* amorphous GaZnO_x (Ga/Zn = 1/5), O atom (bonded to 4 Zn; 3.07 Å from the defect) at interstitial H (charge -1; as H on metal; nearest metals Zn at 1.7 Å, Zn at 1.8 Å, Zn at 2.8 Å, Zn at 3.3 Å and Zn at 3.4 Å): r2SCAN meta-GGA (remark: not checked against measurements; a learned potential made the glass; usually not the lowest form at this charge; without the cell's charged background, about 0.2 eV higher per unit of positive charge; with the core hole its sign may differ) initial-state ΔBE(O 1s) vs. the O mean in the defect-free film -0.42 eV, O 1s BE shift (initial state only, same atom, defective minus pristine) 0.03 eV
* gas-phase ion-pair formation e⁻ + CrO2(OEt)2 → CrO(OEt)2⁺ + O⁻ + e⁻: r2SCAN-D4//ωB97X-D3(BJ) (remark: not checked against measurements; the double hybrid and the other functionals disagree) thermochemical threshold E<sub>th</sub>(0 K) 11.46 eV
* gas-phase reaction Rh(Me-amd)(CO)<sub>2</sub> + HBr → RhBr(CO)<sub>2</sub> + HMe-amd, HMe-amd: N,N'-dimethylacetamidine, Me-amd: N,N'-dimethylacetamidinate: ωB97X-D3(BJ) Rh–Br internuclear separation for the new bond in the first-listed product 2.37 angstrom, MBO of the newly formed Rh–Br bond in product 1 0.84, Hirshfeld charge of Rh in the first product 0.24 e, H-N bond length in the second product (bond formed by the reaction) 1.00 angstrom, Mayer bond order (MBO) of the newly formed H–N bond in the second product 0.97
* reaction Sc(N(CH3)2)* → Sc* + N(CH3)2* on Sc/Si-terminated ScSi(010) (axes c < a < b): optB88-vdW//rev-vdW-DF2 (remark: this method puts whole depositions too far uphill) surface reaction energy ΔE, each adsorbate in its own cell 0.84 eV
* non-crystalline In–Ga–Zn oxide with [In]:[Ga]:[Zn] = 3:1:1, O atom (bonded to 3 In and 1 Zn at 1.96 to 2.24 Å), undefected host, quenched structure no. 7: r2SCAN with semicore states (remark: such values missed their lab check; a learned potential made the glass) ¹⁷O quadrupole coupling constant (C_Q) -1.93 MHz
* amorphous In-Zn oxide (In:Zn = 1:2), defect-free: r2SCAN meta-GGA (remark: such values missed their lab check; a learned potential made the glass) mean size of the quadrupole coupling C_Q of ⁶⁷Zn, highest of 7 quenched samples 22.1 MHz, sample-to-sample 1σ of the mean ⁶⁷Zn quadrupolar coupling strength C_Q, 7 quenched samples 1.0 MHz
* H-terminated InN(0001) apart from the reaction site, reaction H2O(g) + C2H5* → OH* + C2H6(g) (exchange with a surface group; the molecule's H atom bonds to the surface group's C atom, and the rest of the molecule stays on the surface) at a surface In atom, three out of four top-layer atoms carry H, as does an In next to the site, 1.30 nm² simulation cell: transition-state theory on rev-vdW-DF2//r2SCAN+rVV10 (remark: not checked against measurements) log10(rate/s⁻¹) per free site from the gas at 1 Torr, 400 °C 3.5, log10(rate/s⁻¹) per free site from the gas at 1 Torr, 550 °C 3.3, log10(rate/s⁻¹) per free site from the gas at 1 Torr, 700 °C 3.3, log k (base 10, s⁻¹) referenced to the adsorbed state, T = 400 °C 7.2, log k (base 10, s⁻¹) referenced to the adsorbed state, T = 550 °C 8.1, log k (base 10, s⁻¹) referenced to the adsorbed state, T = 700 °C 8.8
* SiO<sub>2</sub>/Si(001), Si dangling bond (backed by three Si, a centre of the Pb family) with added H near the interface, located in Si, interface 1 at a distance of 1.0 Å: r2SCAN meta-GGA (remark: one site in one model; a lower structure may be missing; the same calculation in HSE06 missed its lab check) defect passivation energy with chemical potentials set by H<sub>2</sub> molecules (Fermi energy at Si midgap, negative if exothermic) -1.17 eV
* non-crystalline In–Ga–Zn oxide with [In]:[Ga]:[Zn] = 3:2:1, O atom (bonded to 1 In, 1 Ga and 1 Zn at 1.82 to 2.23 Å), undefected host, quenched structure no. 7: r2SCAN with semicore states (remark: such values missed their lab check; a learned potential made the glass) ¹⁷O quadrupole coupling constant (C_Q) -3.58 MHz
* reaction Rh(acac)(cod)* → Rh(acac)* + cod* on Rh(111) precovered with 5.1 O per nm², 1.57 nm² cell, acac: acetylacetonate, cod: 1,5-cyclooctadiene: rev-vdW-DF2 (remark: this method missed its lab check on clean surfaces' barriers; the barrier may be far too high, as the path may not begin at the reactant's lowest pose; any barrier to entering the layer is left out; only an estimate, as no saddle converged) energy of the activated complex relative to the reactant in the gas phase 0.13 eV
* reaction Ru(acac)2(CO)* → Ru(acac)2* + CO* on Al/Ru-terminated RuAl(110), acac: acetylacetonate: r2SCAN+rVV10//rev-vdW-DF2 (remark: the same calculation in rev-vdW-DF2 missed its lab check; the barrier may be too low, as DFT didn't follow the whole path; the slab's lower magnetic state isn't used) activation barrier relative to the adsorbed reactant 0.82 eV
* initially clean HfN(100) after adsorption of 14.7 F atoms per nm², surface unit cell of 0.81 nm²: r2SCAN+rVV10 (remark: a rebuilt layer, which a real surface needn't reach; from a provisional projection; r2SCAN+rVV10's magnetism here may be an artefact) ICOHP(F-Hf), mean for added F bonded to 2 Hf -4.21 eV, ICOBI-derived mean bond order of F–Hf bonds formed by added F having 2 Hf in the first coordination shell 0.44
* 4H-SiC, N interstitial next to a Cl-for-C substitution, lowest-energy configuration for each charge state: DD-r2SCAN (remark: not checked against measurements) lowest eigenvalue of the elastic dipole tensor in charge state -1, with the Fermi level at the VBM (positive for lattice expansion) 11.5 eV, intermediate principal value of the force dipole tensor (elastic dipole, positive for dilation of the crystal) in the -1 charge state, E<sub>F</sub> at the valence band top 14.7 eV, largest elastic dipole eigenvalue at charge -1, Fermi energy at the valence-band maximum (positive if the lattice expands) 51.2 eV
* fluorinated wurtzite ZnO(10-10), with 11.9 F per nm², F atom (in C5HF6O2; bonded to C; one of 6 alike) of reacted hexafluoroacetylacetone (enol) (split into C5HF6O2 (on Zn) and H (on O)), coverage 0.75 per nm²: HSE06 ΔSCF on r2SCAN+rVV10 geometries (remark: its lab check passed, but had no case like this; the surface is metastable, as it has a lower form; other products may be lower) F 1s binding energy (referenced to the vacuum level of the adsorbate-free surface, calibrated to one measured line) 694.13 eV
* bare GaAs(110), C atom (bonded to 3 H and N; one of 6 alike) of intact adsorbed SiH(NMe2)3, coverage 0.74 per nm²: PBEsol ΔSCF on r2SCAN+rVV10 geometries (remark: its lab check passed, but had no case like this) C 1s binding energy (referenced to the vacuum level of the adsorbate-free surface, calibrated to one measured line) 291.11 eV
* SiF<sub>3</sub>-OSi(OH)<sub>3</sub> + H2O Si-O bond-cleavage step in water with CH3COOH help, on a cluster model of SiO<sub>2</sub>, associative pathway, 3 additional explicit waters, etchant concentration 1 mol/L: PBE0-D3(BJ)/SMD//B3LYP-D4 (remark: this method missed its lab check; in ωB97M-V/SMD it lies below a neighboring minimum, so is no barrier from that side) TS3 Gibbs energy vs. free reactants (2 H transfers, 25 °C) 18.9 kJ mol⁻¹
* an Al vacancy near the interface of SiO2 on the polar faces of Al0.25Ga0.75N, 5.8 Å into the Al0.25Ga0.75N from interface 1, the metal face, (0001), of Al0.25Ga0.75N against SiO2, at a site bonded to 4 N: HSE06 hybrid DFT (remark: one site in one model; a broken-symmetry spin state; this method missed its lab check) effective correlation energy U_eff at charge state 0 0.63 eV
* α-quartz SiO<sub>2</sub>, O-site vacancy next to a C-for-O substitution, total magnetic moment 2 μB for q = 0 and 1 μB for q = -1: r2SCAN meta-GGA (remark: the spin is unsure; a lower electronic state was found; such barriers missed their lab check, and real ones can be far lower) Marcus electron-capture barrier, q = 0 0.80 eV, hole capture barrier from Marcus theory (initial charge state -1) 1.25 eV
* low-density non-crystalline InGaZnO<sub>4</sub> (mass density 5.24 g/cm³), O atom (neighbours Ga at 1.83 Å (which has 5 O), Zn at 1.92 Å (4 O), In at 2.08 Å (3 O); 4.94 Å from the defect) at an O vacancy holding one H (charge 0; as H on metal; the missing O was bonded to 2 Ga and 1 Zn; nearest metals Zn at 1.8 Å, Ga at 2.0 Å, Ga at 2.8 Å, Ga at 3.7 Å and Ga at 4.0 Å): r2SCAN meta-GGA (remark: a learned potential made the glass; this form is never the stable one in HSE06) s contribution to the local spin moment in the PAW sphere 0.008 electrons, on-site p spin magnetisation within the PAW radius 0.063 electrons
* the reaction Ir(acac)(CO)2* → Ir(CO)2* + acac* on Ir(111) precovered with 11.2 Al per nm², 1.61 nm² cell, acac: acetylacetonate: r2SCAN+rVV10//rev-vdW-DF2 (remark: the same calculation in rev-vdW-DF2 missed its lab check on clean surfaces' barriers; the surface itself rearranges; the layer rearranges into a higher form than its reference, and a lower one may exist; the search may have missed a lower arrangement of the layer; no saddle was found on the path; it binds differently on the clean surface) coverage-induced shift of the proposed path's energy maximum (vs. clean surface, gas-phase reference) -1.90 eV
* Si–O bond cleavage in Si(OH)<sub>3</sub>-OGe(OH)<sub>3</sub> (a cluster model of SiGe oxide) by aqueous H<sub>2</sub>F<sub>3</sub>⁻, associative pathway, 3 additional explicit waters, etchant concentration 1 mol/L: LC-ωPBE-D3(BJ)/SMD//B3LYP-D4 (remark: this method missed its lab check; the change with temperature is unreliable) log10 of the reaction rate per bond in 1/s from the Eyring equation at 80 °C with 1 M etchant 4.1
* CH<sub>3</sub>N(C)CHCHO(ads) → CH<sub>3</sub>N(C)CHCO(ads) + H(ads) on the Co(0001) surface: rev-vdW-DF2 (remark: this method missed its lab check) activation barrier relative to the adsorbed reactant 0.58 eV
* non-crystalline In–Ga–Zn oxide with [In]:[Ga]:[Zn] = 5:1:6, Zn atom (neighbours O at 1.92, 1.94, 2.00 and 2.03 Å; nearest metal Zn at 3.05 Å), undefected host, quenched structure no. 5: r2SCAN ΔSCF (remark: not checked against measurements; a learned potential made the glass) XPS chemical shift ΔE<sub>b</sub> of the Zn 2p level relative to its mean in the defect-free film -0.39 eV
* tetragonal GeO<sub>2</sub>, Y-for-Ge substitution, charge 0, spin 1/2, about Cs symmetry, nucleus: Ge with 6 O at 1.79 to 1.93 Å, 1.93 Å from the atom with the most spin: DD-PBE0 on HSE06 geometries (remark: the isotropic part lacks core polarization) isotropic component of the germanium-73 hyperfine tensor 7.11 MHz, ⁷³Ge axial hyperfine parameter b (defined by A∥ = a + 2b) 0.22 MHz
* MFM capacitor at 0 V (ferroelectric: Pca21 Hf<sub>0.5</sub>Zr<sub>0.5</sub>O<sub>2</sub> (111), both electrodes: Ir (111)), 10-cation-layer film, cation-ordered, strained fcc Ir electrodes matching the film, abrupt single domain, cubic fluorite taken as zero polarization, at the interface ahead of the polarization vector: r2SCAN+rVV10 (remark: not checked against measurements) d<sub>int</sub> (last cation plane of the film to first plane of the electrode) 2.77 angstrom, buckling of the interfacial electrode plane 0.18 angstrom, Bader charge per unit area of the electrode half nearer the interface -1.34 e/nm², avg. Bader charge, outermost film O -1.24 e, signed distance from the film's outermost cation plane to its outermost oxygen atom (outward positive) 0.78 angstrom
* amorphous InGaO_x (In/Ga = 1/5), O atom (bonded to 3 Ga; 2.71 Å from the defect) at an O vacancy holding one H (charge +1; as H on metal; the missing O was bonded to 4 Ga; nearest metals Ga at 1.9 Å, Ga at 2.1 Å, Ga at 2.5 Å, Ga at 2.7 Å and Ga at 3.0 Å): r2SCAN meta-GGA (remark: such values missed their lab check; a learned potential made the glass; the structure isn't a minimum in HSE06; includes a lasting rearrangement of the glass) ¹⁷O quadrupole coupling constant (C_Q) 7.19 MHz, EFG tensor asymmetry 0.24
* monoclinic HfO<sub>2</sub> in P2<sub>1</sub>/c, Cu interstitial next to an Al-for-Hf substitution, charge +3, spin 1/2, about C1 symmetry, nucleus: Hf with 7 O at 2.02 to 2.21 Å, 2.18 Å from the atom with the most spin: PBEsol on HSE06 geometries (remark: the isotropic part lacks core polarization) Hf-177 isotropic HFCC -12.8 MHz, dipolar ¹⁷⁷Hf hyperfine coupling constant T (A∥ = a<sub>iso</sub> + 2T) 0.46 MHz
* amorphous In-Ga-Zn oxide (In:Ga:Zn = 2:1:2), O atom (bonded to 2 In and 1 Ga; 3.02 Å from the defect) at an O vacancy holding one H (charge -1; as H on metal; the missing O was bonded to 1 In, 1 Ga and 1 Zn; nearest metals Ga at 1.8 Å, Zn at 1.9 Å, Zn at 2.5 Å, In at 2.7 Å and Ga at 3.6 Å): r2SCAN meta-GGA (remark: not checked against measurements; a learned potential made the glass; it may ionize in a larger cell; metals trap two of the electrons, and in HSE06 such forms are almost never as stable as charge +1; without the cell's charged background, about 0.2 eV higher per unit of positive charge; with the core hole its sign may differ) initial-state ΔBE(O 1s) vs. the O mean in the defect-free film 0.08 eV, O 1s BE shift (initial state only, same atom, defective minus pristine) -0.44 eV
* clean β-Mo<sub>2</sub>N(001) slab, ordered monolayer of the amine C6H7N (R-NH2 → RNH2*, R = phenyl), 3.69 × 10¹⁴ molecules/cm², 2 per cell: r2SCAN+rVV10 on rev-vdW-DF2 geometries (remark: not checked against measurements; r2SCAN+rVV10's magnetism here may be an artefact) substrate workfunction (WF) before SAM deposition 3.80 eV
* Si-rich hydrogenated amorphous silicon nitride (a-SiN:H, 13 at.% H, Si<sub>52</sub>N<sub>56</sub>H<sub>16</sub> supercell), reaction Si-H + NH3 → Si-NH2 + H2 of one molecule with one Si-H bond, at one 1.49 Å bond picked for a low transition state, with the attacked Si bonded to 2 H and 2 N, and the leaving H to 1 Si, in the product: r2SCAN+rVV10 (remark: the glass is a bond-switching model) internuclear distance r between the attacked silicon and the nitrogen of the attacking molecule 1.70 angstrom
* wurtzite AlN, N-site vacancy next to a Hf-for-Al substitution, total magnetic moment 1 μB for q = +3 and 0 μB for q = +2: HSE06 hybrid DFT (remark: the pair isn't bound at some charges) (+3/+2) thermodynamic transition level above the valence band edge 0.47 eV, (+3/+2) thermodynamic transition level below the conduction band edge 5.12 eV
* non-crystalline In–Ga–Zn oxide with [In]:[Ga]:[Zn] = 1:3:2, O atom (neighbours Ga at 1.78 Å (which has 3 O), Zn at 2.01 Å (5 O), In at 2.12 Å (5 O); 2.69 Å from the defect) at an O vacancy holding one H (charge +1; as H on metal; the missing O was bonded to 2 Ga and 1 Zn; nearest metals Ga at 1.8 Å, Ga at 1.9 Å, Zn at 2.2 Å, Ga at 2.9 Å and Zn at 3.4 Å): r2SCAN meta-GGA (remark: not checked against measurements; a learned potential made the glass; without the cell's charged background, about 0.2 eV higher per unit of positive charge; with the core hole its sign may differ) initial-state ΔBE(O 1s) vs. the O mean in the defect-free film 0.14 eV, O 1s BE shift (initial state only, same atom, defective minus pristine) -0.59 eV